Simulation summary

| Compound | Symmetry | Case | Theory | Remark | Result |
|---|---|---|---|---|---|
| SnBr + H⁺ + 2e⁻ channel in the electron ionization of gas-phase SnHBr | - | - | ωB97M-V//ωB97X-D3(BJ) | not checked against measurements | 0 K thermochemical limit for the reaction 15.94 eV |
| an isolated pair of neutral O and Ti atoms | - | lowest electronic state found, classical scattering by the repulsive part of the potential, O striking Ti at rest, by laboratory energy | scalar-relativistic r2SCAN | not checked against measurements | elastic stopping cross section at 133 eV 99.2 eV Å²; elastic stopping cross section at 400 eV 180 eV Å²; elastic stopping cross section at 1334 eV 287 eV Å²; elastic stopping cross section at 4003 eV 350 eV Å² |
| InGaZnO₄ (amorphous) | - | Zn atom (bonded to 4 O; 2.79 Å from the defect) at interstitial H (charge -1; as H on metal; nearest metals Ga at 1.7 Å, Zn at 1.7 Å, Zn at 2.8 Å, Ga at 3.1 Å and Zn at 3.2 Å) | r2SCAN | such values missed their lab check; a learned potential made the glass; usually not the lowest form at this charge | ⁶⁷Zn quadrupolar coupling constant C_Q -21.3 MHz; quadrupolar asymmetry parameter ηQ 0.67 |
| insertion reaction TiCl₄ + SiCl₂ → Ti(SiCl₃)Cl₃ in the gas phase | - | - | transition-state theory with Eckart tunneling on ωB97M-V//ωB97X-D3(BJ) | this method missed its lab check on rates; a lower saddle may exist; overstated, as the saddle lies below the reactants; may be far slower at low pressure | log10 of the reaction efficiency k/k_coll at 100 °C in the high-pressure limit -3.4; log10 of the reaction efficiency k/k_coll at 200 °C in the high-pressure limit -3.7; log10 of the reaction efficiency k/k_coll at 300 °C in the high-pressure limit -3.9; log10 of the reaction efficiency k/k_coll at 400 °C in the high-pressure limit -4.0 |
| the gas-phase dissociative electron attachment e⁻ + nBuOH → CH3CH2CH2CHOH + H⁻ | - | parent molecule: 1-butanol | CCSD(T)//ωB97X-D3(BJ) | not checked against measurements | 0 K thermochemical limit for the reaction 3.31 eV |
| SiH₃CH₃* → SiH₂CH₃* + H* on the Si-terminated TaSi₂(10-12) surface | - | - | harmonic transition-state theory on RPBE//rev-vdW-DF2 | a reactant or product has no intact minimum | log₁₀(k_−1/s⁻¹), reverse step, per site with θ = 1 for each reacting adsorbate, T = 300 °C 8.3 |
| HfZrO₄ | Pc, no. 7 | Si on the Hf site, polar orthorhombic phase, Hf and Zr in alternate (001) planes, charge -1, spin 1/2, about C1 symmetry, nucleus: O with 2 Zr at 2.08 to 2.13 Å and 1 Hf at 2.15 Å, 2.64 Å from the atom with the most spin | DD-PBE0 on HSE06 geometries | - | ¹⁷O hyperfine coupling (Axx + Ayy + Azz)/3 -44.2 MHz; oxygen-17 anisotropic hyperfine constant b, defined by A∥ = a + 2b -4.24 MHz; ¹⁷O nuclear quadrupole coupling e²Qq/h -1.07 MHz; local spin population from Voronoi analysis 0.047 electrons |
| ScF₃(100) surface at a six-coordinate site | - | reaction Sc* + 3 F* + 2 HI(g) → Sc vacancy + ScFI2(g) + 2 HF(g) at a top Sc atom (originally bonded to 6 F), surface unit cell of 1.62 nm² | r2SCAN+rVV10 | this method missed its lab check on which materials etch; includes a rearrangement of the surface; the vacancy's form may be peculiar to r2SCAN+rVV10 | overall reaction energy per atom removed 4.94 eV |
| removal of one fluorine atom from an isolated CF₃Br molecule to leave CF₂Br | - | - | ωB97M-V//ωB97X-D3(BJ) | not checked against measurements | BDE(0 K) 5.25 eV |
| bare Cu(111) | - | ordered monolayer of the phosphonic acid C12H27O3P (R-PO(OH)2 → RPO3* + H2, R = dodecyl), 4.55 molecules per nm², 1 per cell | rev-vdW-DF2 | this kind of calculation missed its lab check; such changes were mostly too negative | Φ_coated − Φ_uncoated -1.17 eV |
| dissociative electron attachment to gas-phase SiH₂F yielding H⁻ and SiHF | - | - | PBE0-D3(BJ)//ωB97X-D3(BJ) | not checked against measurements | 0 K thermochemical limit for the reaction 1.97 eV |
| bare W(110) slab | - | reaction CH3O3S* → CH3O2S* + O* at a full inhibitor layer of methanesulfonic acid (bound by MeSO3H → CH3SO3* + ½ H2; 6.1 per nm²), 1.48 nm² surface unit cell | transition-state theory on r2SCAN+rVV10 | this method missed its lab check on layers' densities and losses | Arrhenius Ea,fwd at 250 °C 1.49 eV; logarithmic forward prefactor log10(νf/s⁻¹) at 250 °C 13.6; log10 of the forward rate constant in s⁻¹ at 250 °C -0.7 |
| CuAu-I ordered InGaAs₂ | - | Si on the Ga site paired with H in an interstitial position, In and Ga in alternate (001) planes (the real alloy is mostly random), charge 0, Cs symmetry, local vibrational mode: the highest of 5, mainly a stretch of Si-H | r2SCAN | - | H→D isotope shift of the defect's harmonic vibrational frequency -549.4 cm⁻¹; ratio of harmonic wavenumbers before and after replacing the H atom in the defect with deuterium 1.393; ²⁸Si→³⁰Si isotope shift of the harmonic frequency for the defect's Si atom -1.9 cm⁻¹ |
| gaseous 2,2,6,6-tetramethyl-3,5-heptanedione (enol) (Hthd) | - | C atom (bonded to H and 2 C), molecule in isolation | PBEsol ΔSCF on r2SCAN+rVV10 geometries | - | C 1s binding energy (referenced to the vacuum level, calibrated to one measured line) 289.83 eV; C 1s XPS peak shift in binding energy, referenced to C with 4 bonded H neighbours in CH₄ vapour -1.01 eV |
| GaP | F-43m, no. 216 | Frank partial bounding an intrinsic stacking fault, Burgers vector 1/3⟨111⟩, line along ⟨110⟩, fault plane (111), core structure: 5/7 ring, with every atom fourfold, dipole array with cores 16 Å apart | HSE06 on r2SCAN geometries | not checked against measurements; the cell has little or no gap, so it may not be converged | average line energy of the Ga- and P-terminated dislocation cores, sum of core, elastic strain and fault terms 1.249 eV/Å |
| supported Co_2 cluster on bare InP(110) | - | lowest energy found, reactions with the surface allowed | r2SCAN+rVV10 | this method missed its lab check; an atom lies within the surface; it reacts with the surface, and a lower structure may well be missing | binding energy per atom relative to isolated adatoms (positive = bound) 0.78 eV; average binding energy per atom of the supported cluster, free-atom reference (positive = bound) 3.74 eV |